(211) MgScInS4 surface (P4_122) by r2SCAN+rVV10 => surface energy 0.83 J/m2
Zn2InNbN4 (Pmn21), (230) surface by r2SCAN+rVV10 => surface energy 1.41 J/m2
ErRh3Ge2 (Imma) by DFT (r2SCAN) (remark: 4f moments left out) => net moment 0.00 μB/atom
PdTiCl6 (Fdd2) by DFT (r2SCAN) => shear modulus 5 GPa, Young's modulus 12 GPa
W3Co2SiC (Fd-3m) by DFT (r2SCAN) => net moment 0.44 μB/atom
Li3Ag2AuGa6O12 (P-31m), Zn-on-Ga substitution by the study of a defect (r2SCAN, against HSE06's band edges) => defect's formation energy in mid-gap, under the growth that favours it -0.08 eV
Ta4Au4C3 (R-3m) by DFT (r2SCAN) => energy of formation -0.45 eV/atom
MoIr2 (Immm) by DFT (r2SCAN) => volume 14.6 Å³/atom
(001) Mn3Rh4PdAgIn3 surface (I-4m2) by DFT (r2SCAN) => surface energy 1.21 J/m2
ThScBi (I4/mmm), (001) surface by r2SCAN+rVV10 => surface energy 1.25 J/m2
BeAl2SiN4 (Pc) by hybrid DFT (HSE06) => computed least direct gap 6.55 eV, density 3.28 g/cm³, energy above competing phases 19 meV/atom
HAsO3 (C2/c) by r2SCAN+D4 => density 4.40 g/cm³, energy above competing phases 33 meV/atom